Computed values

sX-LDA predicts that Pb₂SrTe₃(112̄0) in P3̄m1 (film 11.5 angstroms in thickness) has an electron affinity (EA) of 3.7 eV.
GGA-PBEsol gives K₃NbSe₂Te₂(110) in Fmm2 (film 12.1 angstroms in thickness) an electron affinity (EA) of 3.8 eV.
BEEF-vdW gives Ba₂MgP₂(100) in Cmc2₁ (film 6.6 angstroms in thickness) an electron affinity (EA) of 3.3 eV.
DFT-LDA predicts that the (100) surface of Ba2CdSb2 in Cmc21 (9.7 Å film) has an electron affinity (EA) of 3.2 eV.